First-principles data

bare Mo(110), band of the B-F stretch of F bonded to B (one mode per cell) at the reacting site before the step F* + BF2* → BF3 (earlier: BF3 dissociates at its bond to F), 1.1 nm² cell
functional: rev-vdW-DF2
remark: such values missed their lab check in r2SCAN+rVV10
harmonic vibrational frequency: 1174 cm⁻¹

AbC AcB-stacked HfSSe on HfS₂, with HfSSe ordered S-Hf-Se from the bottom, anion positions in capital letters, lowest plane first, strained to remove the lattice mismatch
functional: r2SCAN+rVV10
remark: not checked against measurements
valence band maximum at the Γ point with respect to the top-surface vacuum level: -6.069 eV
fraction of the VBM probability density in layer 1 from the bottom: 0.00 %
fraction of the VBM probability density in layer 2 from the bottom: 100 %
EC(M) − E_vac,top: -5.094 eV
contribution of layer 1 from the bottom to the conduction band minimum: 81 %
contribution of layer 2 from the bottom to the conduction band minimum: 19 %

amorphous InGaO_x (In/Ga = 1/1), O atom (neighbours Ga at 1.95 Å (which has 5 O), Ga at 2.11 Å (4 O), In at 2.18 Å (4 O), In at 2.32 Å (6 O); 2.69 Å from the defect) at an O vacancy with one H 3.1 Å away (charge 0; as H on metal; the missing O was bonded to 1 In and 2 Ga; the metals nearest to the vacant site are Ga at 1.9 Å, Ga at 2.2 Å, In at 2.2 Å, Ga at 2.6 Å and Ga at 3.5 Å)
functional: LAK on r2SCAN geometries
remark: not checked against measurements; a learned potential made the glass; it may ionize in a larger cell; this form is never the stable one in HSE06
one-third of the trace of the ¹⁷O hyperfine tensor: -126 MHz
¹⁷O hyperfine coupling Axx (smallest-magnitude principal value): -110 MHz
principal ¹⁷O hyperfine coupling constant of intermediate magnitude: -110 MHz
oxygen-17 principal hyperfine parameter A of largest magnitude: -158 MHz

C substituting for Si at the metastable form of the coincidence interface of Si-terminated NiSi2(111) with O-terminated α-quartz SiO2(0001), solute coverage 1 atom per 0.88 nm², 7:4 coincidence cell, 19.1° rotation, SiO₂ strained 2.4% and 2.4%
functional: DFT (PBEsol)
remark: not checked against measurements; an idealized interface, with no sites tried inside the SiO2; the partner has distorted; the clean interface may be only metastable
segregation energy from its most stable form, off the lattice sites beside an empty Si site, in bulk NiSi2 (negative if bound) (most stable site): -2.62 eV

HCO* on Ru(0001) bearing 3.1 pre-adsorbed N,N′-dimethylacetamidinate (Me-amd) ligands per nm², 1.59 nm² cell, Me-amd: N,N'-dimethylacetamidinate
functional: r2SCAN+rVV10//rev-vdW-DF2
remark: the same calculation in rev-vdW-DF2 missed its lab check on clean surfaces; an adsorbed state may be short-lived; the clean surface's cell may differ in width
coverage-induced change in adsorption energy from the clean surface (positive if weaker): 0.15 eV

clean GaN(0001)-2×2 with Ga adatoms, reaction AsH3(g) → AsH2* + H* (dissociative adsorption; AsH2 goes to the Ga rest atom and H to the Ga adatom) at an adatom and the nearest rest atom (bare Ga and bare Ga), 1.05 nm² cell
functional: RPBE//r2SCAN+rVV10
remark: r2SCAN+rVV10 missed its lab check on barriers
activation energy with respect to the adsorbed reactant: 0.56 eV
transition-state energy relative to the separated reactants: 0.32 eV
reverse barrier: 1.26 eV

amorphous In-Ga-Zn oxide (In:Ga:Zn = 3:1:1), 98 O atoms, defect-free, quenched sample 7
functional: DFT (r2SCAN)
remark: not checked against measurements; a learned potential made the glass
mean initial-state O 1s core-level shift (CLS) of the 14 sites with 2 In and 1 Ga nearest neighbours, relative to the mean binding energy of all O sites: -0.10 eV
average O 1s binding energy of the 11 atoms bound to 2 In, 1 Ga and 1 Zn relative to that of all O atoms (initial-state approximation): 0.07 eV
mean initial-state O 1s core-level shift (CLS) of the 6 sites with 2 In and 2 Zn nearest neighbours, relative to the mean binding energy of all O sites: -0.14 eV
initial-state O 1s core-level shift (CLS) from the mean binding energy of all O sites, averaged over the 8 with 3 In nearest neighbours: -0.25 eV
mean initial-state O 1s core-level shift (CLS) of the 9 sites with 3 In and 1 Ga nearest neighbours, relative to the mean binding energy of all O sites: 0.14 eV
mean initial-state O 1s core-level shift (CLS) of the 17 sites with 3 In and 1 Zn nearest neighbours, relative to the mean binding energy of all O sites: 0.11 eV

an O vacancy in amorphous In-Mg-Zn oxide (In:Mg:Zn = 3:1:2), Fermi level at the conduction band minimum, against ½O2
functional: DFT (r2SCAN)
remark: a learned potential made the glass; not checked against measurements
std. dev. of formation energy over sites, q = +2: 0.74 eV

NbSi₂ (space group P6₂22, no. 180), Mo substitutional on Si
functional: DFT (r2SCAN)
QTAIM atomic charge q(Mo): 0.08 e
local magnetic moment on Mo: 0 Bohr magnetons
relaxation volume: 5.8 Å³
d_min(Mo-Si): 2.63 angstrom
d_min(Mo-Nb): 2.66 angstrom

reaction Ru(dmbd)(CO)3* → Ru(CH3C(CH2)C(CH2)CH2)(CO)3* + H* on Al-terminated RuAl(100) precovered with 4.3 C2H5 per nm², 1.61 nm² cell, dmbd: 2,3-dimethylbutadiene
functional: rev-vdW-DF2
remark: this method missed its lab check on clean surfaces' barriers
activation barrier relative to the adsorbed reactant: 1.81 eV
Ea,app (from the gas-phase reactant): 1.25 eV

CF₂ on wurtzite ZnO(0001) fluorinated with 5.6 nm⁻² bridging F, associative (non-dissociative) adsorption at 0.92 nm⁻²
functional: rev-vdW-DF2//r2SCAN+rVV10
remark: not checked against measurements; the slab has an unscreened polarization field; a bond of the surface opens
ΔE_ads (negative means binding): -1.82 eV

ordered Hf₀.₅Zr₀.₅O₂ (space group Pc, no. 7), pair made of a Sc substitutional on Hf and an Y substitutional on Hf, polar orthorhombic phase, Hf and Zr in alternate (001) planes, charge -1, spin 1/2, about C1 symmetry, nucleus: Sc with 7 O at 2.05 to 2.32 Å, part of the defect, 2.05 Å from the atom with the most spin
functional: PBEsol on HSE06 geometries
remark: this charge is never the stable one
local spin population from Voronoi analysis: -0.012 electrons

amorphous GaZnO_x (Ga/Zn = 5/1), O atom (bonded to 3 Ga; 2.91 Å from the defect) at an O vacancy (charge 0; the missing O was bonded to 3 Ga; nearest metals Ga at 1.5 Å, Ga at 1.6 Å, Ga at 2.8 Å, Ga at 3.1 Å and Ga at 3.7 Å)
functional: DFT (r2SCAN)
remark: not checked against measurements; a learned potential made the glass; with the core hole its sign may differ
initial-state chemical shift of the O 1s binding energy from its mean in the defect-free film: 0.01 eV
ΔEB(O 1s, initial state) with respect to the same site in the defect-free cell: 0.20 eV

second transition state for Sc–O bond cleavage by aqueous F⁻ in the Sc₂O₃ cluster model ScF₂(H₂O)-OSc(OH)₂(H₂O), 3 further explicit waters, etchant at 1 mol/L, a path on which the metal first binds the new group; at this point: 2 H transfers
functional: B3LYP-D4/C-PCM
Sc–O distance to the leaving group: 2.265 angstrom
imaginary-mode frequency νi (magnitude): 1204 cm⁻¹

Ga7AlAs8 (space group F-43m), Sr on Ga's site, an ordered alloy, on the 24g site with 4 As neighbours at a mean 2.46 Å
functional: hybrid DFT (HSE06)
remark: this charge state isn't settled
r_min(Sr–As), charge state q = +1: 2.83 angstrom
Δr(Sr) from the lattice site, q = +1: 1.04 angstrom

gas-phase ligand-exchange TS for SiH₂I₂ + Ga(CH₃)₃ → SiHI₂CH₃ + GaH(CH₃)₂, singlet-state reaction
functional: ωB97X-D3(BJ)
Si···H separation in the bond undergoing cleavage: 1.57 angstrom
Mayer bond order of the scissile silicon–hydrogen bond: 0.57
Ga···C separation in the bond undergoing cleavage: 2.14 angstrom
Mayer bond order of the scissile gallium–carbon bond: 0.56
Si-C distance (forming bond): 2.25 angstrom
Mayer bond order of the forming Si-C bond: 0.59